interstitial Ag in amorphous GeSe2, net charge +1, mean of the cells
functional: DD-PBE0 on r²SCAN geometries
remark: not checked against measurements; a learned potential made the glass; the guest binds to a flaw of the glass in some cells
energy barrier to migrate 10 Å from the most stable site: 0.63 eV

IrSi in Pnma, Ga-for-Ir substitution, rich limits from the elemental reference phases or the onset of spontaneous vacancy formation, neglecting secondary compound phases
functional: optB86b-vdW on r²SCAN geometries
remark: not checked against measurements
solution energy of Ga under Ir-rich conditions, relative to bulk Ga: 1.02 eV
solution energy of Ga under Si-rich conditions, relative to bulk Ga: -0.28 eV

ferroelectric orthorhombic HfO2, pair made of a C-for-O substitution and a C-for-O substitution, charge -1, at a 4-fold site of O, C1 symmetry, local vibrational mode: the 2nd highest of 2, an asymmetric Hf-C-Hf stretch
functional: HSE06 at r²SCAN's lattice
remark: its lab check passed, but had no case like this; may lie within the host's longitudinal optical band
harmonic wavenumber ν̃: 832 cm⁻¹

F⁻ attack on B(OH)2–OSi(OH)3 with B–O bond rupture in water (molecular model of borosilicate glass), no extra explicit H2O, [etchant] = 1 M, associative mechanism
functional: DLPNO-CCSD(T)/CBS//B3LYP-D4 plus ωB97M-V/SMD solvation
remark: this method missed its lab check; the change with temperature is unreliable; with so few waters the barrier may be far off
per-bond log10 TST rate (rate in s⁻¹) for 1 M etchant at T = 80 °C: 0.6

CN4Si2 in Aea2, Co-for-Si substitution, Δμ_Co = 0 eV, Δμ_Si = -2.98 eV, relative to the elemental phases
functional: r²SCAN with HSE06 band edges
remark: the host itself is unstable; the chemical potentials are unsure; an unsure finite-size correction; not checked against measurements
charge-state -3 formation energy (EF at the VB maximum): 13.70 eV

α-quartz GeO2 in P3_121, pair made of an O-site vacancy and an Y-for-Ge substitution, charge 0, spin 1/2, about C1 symmetry, nucleus: O with 2 Ge at 1.75 to 1.77 Å, 1.77 Å from the atom with the most spin
functional: HSE06
remark: this charge is never the stable one
a_iso(¹⁷O): -21.8 MHz
electron–nuclear dipolar coupling constant T for ¹⁷O (A∥ = A_iso + 2T): -15.5 MHz
¹⁷O quadrupole coupling constant: -6.44 MHz
electric field gradient asymmetry parameter: 0.88
Voronoi spin population of the atom: 0.085 electrons
PAW-sphere s spin population of the atom: 0.003 electrons

gas-phase conversion of the N,N'-dimethylacetamidinate complex Ir(Me-amd)(CO) to IrH(Me-amd)(CH3)(CO) by oxidative addition of CH4, Me-amd: N,N'-dimethylacetamidinate
functional: ωB97M-V//ωB97X-D3(BJ)
remark: this method missed its lab check on activation energies
H(TS) − ΣH(isolated starting reactants) at 298 K for step 2 of 2 on the singlet path: -67.2 kJ mol⁻¹

aqueous [CeBr(H2O)8]³⁺, tricapped trigonal prismatic, singlet
functional: B3LYP-D4/C-PCM with no outer waters
Ce-Br distance: 2.818 Å
shortest Ce–O(water) distance: 2.435 Å
length of the longest cerium–water bond: 2.515 Å

gaseous PH(NMe2), name: (dimethylamido)hydridophosphorus
functional: G0W0@ωB97X-D3(BJ)//ωB97X-D3(BJ)
remark: not checked against measurements
binding energy of occupied level 7, counted from the highest, with levels of like energy grouped: 13.8 eV
binding energy of occupied level 8, counted from the highest, with levels of like energy grouped: 14.4 eV
binding energy of occupied level 9, counted from the highest, with levels of like energy grouped: 15.6 eV
binding energy of occupied level 10, counted from the highest, with levels of like energy grouped: 16.1 eV
binding energy of occupied level 11, counted from the highest, with levels of like energy grouped: 16.1 eV
binding energy of occupied level 12, counted from the highest, with levels of like energy grouped: 18.5 eV

acetic acid adsorbed on GaN(10-10), with one NH2 on each top Ga and one H on each top N, undissociated, 1.01 molecules/nm²
functional: RPBE-D3//r²SCAN+rVV10
remark: not checked against measurements; at best metastable, as a reacted form is lower in r2SCAN+rVV10
binding energy to the surface (negative if bound): -0.72 eV

AlN, pair made of a native N interstitial and a Ga-for-Al substitution, in the q = -3 charge state
functional: r²SCAN
QTAIM charge of a single N atom 1.4 Å away from the defect centre: -2.39 e
mean Bader charge per atom for 2 N atoms lying 1.7 Å from the defect center: -2.17 e
mean Bader charge per atom for 4 Al atoms lying 2.1 Å from the defect center: 2.43 e
QTAIM charge of a single N atom 2.7 Å away from the defect centre: -2.41 e
QTAIM charge of a single N atom 2.9 Å away from the defect centre: -2.38 e
mean Bader charge per atom for 2 N atoms lying 3.0 Å from the defect center: -2.24 e

aqueous cleavage of the Ge-Ge bond of GeH3-GeH3 (a cluster model of germanium) by HF2⁻ with NH4⁺, 3 extra explicit H2O, [preassociated etchant] = 1 M, direct route, no adduct
functional: ωB97M-V/C-PCM//B3LYP-D4
remark: this method missed its lab check; ωB97M-V's barriers for Ge and SiGe are far above those from measured etch rates
effective activation Gibbs energy at 25 °C (maximum rise above the lowest preceding minimum, reactants included): 155.1 kJ mol⁻¹
log10 of the Eyring rate constant per bond (s⁻¹) at 25 °C and 1 M preassociated etchant: -14.4

Ta in Im-3m, Cr on Ta's site
functional: PBEsol on r²SCAN geometries
remark: not checked against measurements
dissolution energy of Cr, referenced to bulk Cr: 0.45 eV

Si, interstitial Cu, charge 0, spin 1/2, about Td symmetry, nucleus: Si with 4 Si at 2.36 to 2.39 Å and 1 Cu at 2.71 Å, 2.71 Å from the atom with the most spin, mean of 6 alike
functional: DD-PBE0 on HSE06 geometries
remark: probably depends on the cell's size; the isotropic part lacks core polarization
Si-29 contact hyperfine constant: -21.7 MHz
anisotropic part b of the silicon-29 hyperfine interaction (where A∥ = a + 2b): -0.18 MHz

β-Si3N4(0001) surface with 6.0 NH2/nm² and 6.0 NH/nm², reaction Ga-N-H* + BCl3 → Ga-N-BCl2* + HCl (next cycle's ligand exchange; following N-H* + GaMe3 → N-GaMe2* + CH4 and then N-GaMe2* + NH3 → N-GaMe(NH2)* + CH4 and then N-GaMe(NH2)* + NH3 → N-Ga(NH2)2* + CH4; the grafted Ga is bonded to one N and one NH2 of the surface), slab area 1.50 nm² per cell
functional: r²SCAN+rVV10
remark: this method missed its lab check on barriers
transition-state energy above the adsorbed reactants: 0.89 eV
transition state energy ETS referenced to the non-interacting reactants: -1.33 eV
reverse barrier from the adsorbed products: 0.05 eV
overall kinetic barrier (largest E_later − E_earlier over all pairs of states, counting desorption): 1.51 eV

oxygen vacancy near the Al2O3/Ge(001) interface, 2.5 Å into the amorphous Al2O3 from interface 1, the upper (001) face of Ge against Al2O3, total charge +1, reaction: H in the O vacancy → the vacancy + H on a nearby anion
functional: r²SCAN
remark: one path at one site in one model; not checked against measurements
energy of the final state relative to the initial state: 2.23 eV